Computed values

According to CCSD(T)//ωB97X-D3(BJ), the gas-phase reaction HfCl4 + Si(OSiH3)3 → HfCl3 + SiCl(OSiH3)3 (second reactant: a molecular model of an E′ centre, which is a threefold Si with an unpaired electron; surface modeled: silica) (remark: not checked against measurements; strong spin-orbit coupling is left out) has a reaction enthalpy ΔHr (298 K) of 1.5 kJ mol⁻¹.
At the r2SCAN level, wurtzite AlN with Sc on 50% of the cation sites ((0001) film at -1% biaxial strain, one quasi-random Al24Sc24N48 cell) (remark: not checked against measurements) shows a unit-cell edge length a of 3.343 Å and a c-axis length of 4.979 Å.